DFT results

| crystal | space group | theory | ΔEf [eV/atom] |
|---|---|---|---|
| AsMo2P2 | #8 | DFT (PBEsol) | -0.47 |